First-principles data

At the PW6B95-D3(BJ)//ωB97X-V level, gaseous MoCp(CO)(NO) shows an E(triplet) − E(singlet) of 25.8 kJ/mol.

At the PBE0-D3(BJ)//ωB97X-D3(BJ) level, gaseous Ni(tmeda)(SiH3)Cl (tmeda: tetramethylethylenediamine) shows an E(triplet) − E(singlet) of 0.1 kJ/mol.

According to ωB97M-V//PBE0-D3(BJ), gaseous WOF2 has an energy of the triplet relative to the singlet of 24.2 kJ/mol.

At the r2SCAN-D4//ωB97X-D3(BJ) level, gaseous Rh(hfac)(CO) (hfac: hexafluoroacetylacetonate) shows an E(triplet) − E(singlet) of 31.2 kJ/mol.

At the ωB97M(2)//PBE0-D3(BJ) level, gaseous As(NMe2) (remark: a ground state's spin is unsure) shows a singlet–triplet splitting, ET − ES of 3.3 kJ/mol.

According to ωB97M(2)//PBE0-D3(BJ), gaseous HfH2 has a singlet–triplet splitting, ET − ES of 20.9 kJ/mol.

According to PBE0-D3(BJ), gaseous NiCl2(PMe3)2 (remark: a ground state's spin is unsure) has a singlet–triplet splitting, ET − ES of 4.9 kJ/mol.

At the PBE0-D3(BJ)//ωB97X-D3(BJ) level, gaseous WO2 (remark: spin-contaminated) shows an E(triplet) − E(singlet) of 9.5 kJ/mol.

At the r2SCAN-D4//PBE0-D3(BJ) level, gaseous [V(NHMe)4]2 (remark: a ground state's spin is unsure) shows a singlet–triplet splitting, ET − ES of 0.8 kJ/mol.

At the r2SCAN-D4//PBE0-D3(BJ) level, gaseous [VMe4]2 (remark: a ground state's spin is unsure) shows a singlet–triplet splitting, ET − ES of 0.0 kJ/mol.

At the PW6B95-D3(BJ)//ωB97X-D3(BJ) level, gaseous MoCpI(CO)2 shows an E(triplet) − E(singlet) of 10.0 kJ/mol.

According to ωB97M-V//PBE0-D3(BJ), gaseous RhHI2 (remark: a ground state's spin is unsure) has a singlet–triplet splitting, ET − ES of 20.7 kJ/mol.

At the ωB97M(2)//PBE0-D3(BJ) level, gaseous LaCl (remark: a ground state's spin is unsure) shows a singlet–triplet splitting, ET − ES of 13.0 kJ/mol.

According to r2SCAN-D4//ωB97X-D3(BJ), gaseous Rh(C2H4)(acac) (acac: acetylacetonate) has an E(triplet) − E(singlet) of 37.9 kJ/mol.

At the ωB97M-V//ωB97X-D3(BJ) level, gaseous Rh(EtCp)(CO) shows an E(triplet) − E(singlet) of 6.3 kJ/mol.

At the ωB97M-V//PBE0-D3(BJ) level, gaseous TaMe3 (remark: spin-contaminated; a ground state's spin is unsure) shows a singlet–triplet splitting, ET − ES of 8.1 kJ/mol.

At the PW6B95-D3(BJ)//ωB97X-D3(BJ) level, gaseous IrH(acac)Cl (acac: acetylacetonate) shows an E(triplet) − E(singlet) of 32.5 kJ/mol.

According to r2SCAN-D4//ωB97X-D3(BJ), gaseous NiH(OH)Cl2 (remark: spin-contaminated; a species has a lower, rearranged form) has an E(triplet) − E(singlet) of 6.1 kJ/mol.

At the ωB97M-V//ωB97X-D3(BJ) level, gaseous Co(C2H5)I(CO)2(NO) (remark: spin-contaminated) shows an E(triplet) − E(singlet) of 26.4 kJ/mol.

According to r2SCAN-D4//PBE0-D3(BJ), gaseous Ni(Me-amd)2 (Me-amd: N,N'-dimethylacetamidinato) has a singlet–triplet splitting, ET − ES of 34.2 kJ/mol.

At the r2SCAN-D4//ωB97X-D3(BJ) level, gaseous Ni(SiH2Cl)Cl (remark: a species has a lower, rearranged form) shows an E(triplet) − E(singlet) of 43.0 kJ/mol.

According to PW6B95-D3(BJ)//ωB97X-D3(BJ), gaseous Mo(OSiH2OSiH2OH)(N(CH3)2)3 has an E(triplet) − E(singlet) of 21.0 kJ/mol.

At the PBE0-D3(BJ) level, gaseous TaF3 shows a singlet–triplet splitting, ET − ES of 36.5 kJ/mol.

According to PBE0-D3(BJ)//ωB97X-D3(BJ), gaseous RuO2(SiH3O)2 has an E(triplet) − E(singlet) of 22.8 kJ/mol.

At the PBE0-D3(BJ) level, gaseous ScI (remark: a ground state's spin is unsure) shows a singlet–triplet splitting, ET − ES of -14.1 kJ/mol.

At the r2SCAN-D4//PBE0-D3(BJ) level, gaseous Zr(NMe2)2 (remark: a ground state's spin is unsure) shows a singlet–triplet splitting, ET − ES of -2.6 kJ/mol.

At the r2SCAN-D4//PBE0-D3(BJ) level, gaseous CI2 (remark: the program warned about an electronic state) shows a singlet–triplet splitting, ET − ES of 19.6 kJ/mol.

According to PW6B95-D3(BJ)//ωB97X-D3(BJ), gaseous Cu(NH2)2Cl (remark: spin-contaminated) has an E(triplet) − E(singlet) of 11.9 kJ/mol.

At the ωB97M-V//ωB97X-D3(BJ) level, gaseous CoH(CH3O)(CO)2(NO) (remark: spin-contaminated; a species has a lower, rearranged form) shows an E(triplet) − E(singlet) of 25.6 kJ/mol.

At the ωB97M-V//ωB97X-D3(BJ) level, gaseous Rh(C2H5)Cl2 (remark: a ground state's spin is unsure) shows an E(triplet) − E(singlet) of 8.9 kJ/mol.

At the ωB97M-V//ωB97X-D3(BJ) level, gaseous MoH2(CH3)Cp shows an E(triplet) − E(singlet) of 25.5 kJ/mol.

At the ωB97M(2)//PBE0-D3(BJ) level, gaseous PdI2 shows a singlet–triplet splitting, ET − ES of 45.1 kJ/mol.